First-principles data

formula	space group	system	theory	remark	result
La2AsSb (110) surface	P4/mmm, no. 123	18.9 Å film	PBEsol+D3(BJ)	-	density of states within about 0.2 eV of the Fermi energy 0.097 states/eV per atom
Ti3MoC3 (001) surface	Cmcm, no. 63	8.6 Å film	r2SCAN	-	density of states within about 0.2 eV of the Fermi energy 0.242 states/eV per atom
Au5Ag4Al	P4/mmm	(110) surface, 6.2 Å film	r2SCAN	-	density of states within about 0.2 eV of the Fermi energy 0.313 states/eV per atom
MnCoGe (10-10) surface	P-62m, no. 189	5.3 Å film	r2SCAN	-	density of states within about 0.2 eV of the Fermi energy 0.272 states/eV per atom; degree of spin polarisation around E_F 32.50 %; largest single-site spin moment (m_max) 3.942 μB
Y2ScCu3 (101) surface	P4/mmm, no. 123	12.7 Å film	SG4	-	density of states within about 0.2 eV of the Fermi energy 0.719 states/eV per atom
V5Cr4	I4/mmm, no. 139	-	PBEsol	-	density of states within about 0.2 eV of the Fermi energy 0.955 states/eV per atom; G_VRH 55.10 GPa; Young's modulus (Voigt–Reuss–Hill average) 153.2 GPa; elastic tensor component C11 384.6 GPa; elastic tensor component C12 162.3 GPa; elastic tensor component C13 147.8 GPa
Ta5Mo2	R-3m	(0001) surface, 19.5 Å film	LDA	-	density of states within about 0.2 eV of the Fermi energy 1.089 states/eV per atom
Sc5Si2Te2	-	slab model of the (001) surface, about 11 Å thick (on the ordered crystal's own axes), with Ga for the outermost Sc	HISS	-	density of states within about 0.2 eV of the Fermi energy 0.531 states/eV per atom
Mg4La2PtPd (010) surface	Amm2, no. 38	6.4 Å film	PBEsol	-	density of states within about 0.2 eV of the Fermi energy 0.720 states/eV per atom
Ti2ZnN	P63/mmc	(10-10) surface, 12.9 Å film	r2SCAN+D3(BJ)-ATM	-	density of states within about 0.2 eV of the Fermi energy 0.638 states/eV per atom
V7Cr (100) surface	I4/mmm, no. 139	8.3 Å film	r2SCAN+rVV10	-	density of states within about 0.2 eV of the Fermi energy 1.403 states/eV per atom
BaPtAuBiSb (010) surface	P2_1/m, no. 11	9.6 Å film	v2-sregTM	-	density of states within about 0.2 eV of the Fermi energy 0.414 states/eV per atom
CaRuP (100) surface	P4/nmm, no. 129	12.1 Å film	AM05	-	density of states within about 0.2 eV of the Fermi energy 0.666 states/eV per atom
Ca2Pt2Pd2P3 (100) surface	I-4m2, no. 119	6.1 Å film	HSE06	doubtful	density of states within about 0.2 eV of the Fermi energy 0.307 states/eV per atom
Sc3Se2S (001) surface	Immm, no. 71	5.7 Å film	MS-B86bl	-	density of states within about 0.2 eV of the Fermi energy 0.483 states/eV per atom
Y2ZnIn (110) surface	P4/mmm, no. 123	5.1 Å film	LDA	doubtful	density of states within about 0.2 eV of the Fermi energy 1.286 states/eV per atom
Ti2NbB4 (010) surface	Immm, no. 71	8.1 Å film	r2SCAN	-	density of states within about 0.2 eV of the Fermi energy 0.471 states/eV per atom
Zr5Al3 (101) surface	I4/mcm, no. 140	7.2 Å film	HSE06	-	density of states within about 0.2 eV of the Fermi energy 0.828 states/eV per atom
Pd7Au5 (100) surface	C2/m, no. 12	6.4 Å film	PBEsol	doubtful: the average over energy may be far from the value at the Fermi level itself, and can even change the other way	density of states within about 0.2 eV of the Fermi energy 1.466 states/eV per atom
RhTeS2 (10-10) surface	R-3m, no. 166	10.2 Å film	r2SCAN	-	density of states within about 0.2 eV of the Fermi energy 0.313 states/eV per atom
WMo2Co2 (110) surface	I4mm, no. 107	4.4 Å film	mBEEF	-	density of states within about 0.2 eV of the Fermi energy 0.868 states/eV per atom; degree of spin polarisation around E_F -9.51 %; largest single-site spin moment (m_max) 1.315 μB
Ti2Co6B (111) surface	Fm-3m, no. 225	8.4 Å film	r2SCAN	doubtful	density of states within about 0.2 eV of the Fermi energy 0.660 states/eV per atom; degree of spin polarisation around E_F -51.91 %; largest single-site spin moment (m_max) 1.387 μB
Nb4Sn3	I4/mmm	-	rev-vdW-DF2	-	density of states within about 0.2 eV of the Fermi energy 0.660 states/eV per atom
La5YAg4 (110) surface	P4/mmm, no. 123	7.9 Å film	r2SCAN	-	density of states within about 0.2 eV of the Fermi energy 1.165 states/eV per atom
Zr2TiAu (110) surface	P4/mmm, no. 123	4.4 Å film	PBEsol	-	density of states within about 0.2 eV of the Fermi energy 1.485 states/eV per atom
BaMgGa3 (100) surface	I-4m2, no. 119	9.0 Å film	PBEsol	-	density of states within about 0.2 eV of the Fermi energy 0.483 states/eV per atom
TaRu2 (001) surface	I4_1/amd, no. 141	12.0 Å film	BEEF-vdW	-	density of states within about 0.2 eV of the Fermi energy 0.929 states/eV per atom
HfTiSi (10-10) surface	P-62m, no. 189	12.0 Å film	r2SCAN	-	density of states within about 0.2 eV of the Fermi energy 0.835 states/eV per atom
Ta8Cr	I4/mmm	(110) surface, 6.9 Å film	vdW-DF3-opt2	-	density of states within about 0.2 eV of the Fermi energy 1.313 states/eV per atom
CaRh2Al2 (100) surface	P4/nmm, no. 129	6.4 Å film	r2SCAN	-	density of states within about 0.2 eV of the Fermi energy 0.429 states/eV per atom
ZrCoNiSn (110) surface	F-43m, no. 216	4.4 Å film	HSE06	-	density of states within about 0.2 eV of the Fermi energy 0.856 states/eV per atom
MnS2	R-3m, no. 166	freestanding sheet, 1 layer	rMS-RPBEl	-	density of states within about 0.2 eV of the Fermi energy 0.187 states/eV per atom; degree of spin polarisation around E_F -27.72 %; largest single-site spin moment (m_max) 2.912 μB